MoIr5 in Amm2 by DFT-HSE06 => electronic density of states near the Fermi level (within about 0.4 eV) 0.601 states/eV per atom
TaNb2Mo2Si10 in Fmmm, (010) slab, d_slab = 8.0 Å by DFT-HSE06 => electronic density of states near the Fermi level (within about 0.2 eV) 0.292 states/eV per atom
Y4ZnGa3 in Imm2, (010) slab, d_slab = 10.7 Å by DFT-HSE06 => calculated band gap E_g 0.00 eV
LaCo2 in P6/mmm, (11-20) slab, d_slab = 5.8 Å by HISS (remark: doubtful: it includes the strain energy of another functional's geometry) => specific surface energy 0.51 J/m²
NbGaF6, (001)-oriented film, ~13 Å thick, indexed on the ordered crystal's axes, outermost F replaced by Br by MS1 => ionization potential 7.32 eV
Heusler MnFe2Si, Zn_Mn, 25% Zn doping by PBEsol+SOC => electronic density of states near the Fermi level (within about 0.4 eV) 0.718 states/eV per atom, total magnetization of the cell 7.014 μB, largest local magnetic moment (spin contribution) 2.254 μB, magnitude of the largest atomic orbital magnetic moment 0.008 μB
RuO2 in P42/mnm, As substituting for Ru, 1 in 8 by DFT-r2SCAN => unit cell dimension a 4.471 angstrom, unit cell dimension c 3.087 angstrom, mean distance between the dopant and its 6 nearest neighbours 1.884 angstrom, volume change per atom -1.047 %
GaAlBi2 in R3m, neutral H_i, 28 atoms/cell by DFT-PBEsol => electronic density of states near the Fermi level (within about 0.4 eV) 0.126 states/eV per atom
Y4ScCu5 in P4/mmm, (110) surface, 4.8 Å film by DFT-HSE06 => work function Φ 3.30 eV
Ge9C in Cm, (010) surface, 3.9 Å film by DFT-HSE06 (remark: doubtful) => calculated band gap E_g 0.45 eV
Rh3Pd in I4/mmm by DFT (LDA) => electronic density of states near the Fermi level (within about 0.2 eV) 1.537 states/eV per atom, average electron speed at the Fermi level 3.402 10⁵ m/s
Ag6SnSb in Pmm2 by PET-OMat-S (machine-learned potential) => ΔE_mix vs. Pmmn Ag3Sn and Pmmn Ag3Sb -4.004 meV/atom